Calculations on In2AlAs3 (indium aluminum arsenide) [I4/mmm, No. 139] with HSE06 yield an E_form of -0.11 eV atom⁻¹.
Calculations on V3Cr3Ge2 (vanadium chromium germanide) [R32, No. 155] with RPA@r2SCAN yield an E_form of -0.32 eV atom⁻¹.
With OFR2, we obtain for TiCo2NiSi5 [P3m1] (remark: doubtful: it includes the strain energy of another functional's geometry) an E_form of -0.52 eV atom⁻¹.
Calculations on TiNb3P4 [Pmm2] with vdW-DF3-opt1 yield an E_form of -0.86 eV atom⁻¹.
With TM, we obtain for the Mo-Rh compound Mo2Rh3 [I4/mmm, No. 139] (remark: doubtful: it includes the strain energy of another functional's geometry) an E_form of 0.09 eV atom⁻¹.
With OFR2, we obtain for the Hf-Fe compound Hf2Fe7 [C2/m, No. 12] (remark: doubtful: it includes the strain energy of another functional's geometry) an E_form of -0.19 eV atom⁻¹.
Calculations on TaNi7 [Fm-3m] with r2SCAN-L (remark: doubtful: it includes the strain energy of another functional's geometry) yield an E_form of -0.09 eV atom⁻¹.
Calculations on CaSrNI [R-3m, No. 166] with HSE06 yield an E_form of -1.22 eV atom⁻¹.
With SevenNet-0 (machine-learned potential), we obtain for the Ir-Cu-Al compound Ir3CuAl4 [I4/mmm, No. 139] (I4/mmm site ordering, fraction of unlike pairs = 42%) an E_form of -0.81 eV atom⁻¹.
Calculations on Sc2PdAl4Ge2 (scandium palladium aluminum germanide) [I4/mmm, No. 139] with PET-OMat-S (machine-learned potential) yield an E_form of -0.58 eV atom⁻¹.
With SCAN, we obtain for Lu2TaNbO8 (lutetium tantalum niobium oxide) [P2, No. 3] (remark: doubtful: it includes the strain energy of another functional's geometry) an E_form of -3.52 eV atom⁻¹.
Calculations on CdZn5SiO8 [Immm, No. 71] with TM (remark: doubtful: it includes the strain energy of another functional's geometry) yield an E_form of -1.61 eV atom⁻¹.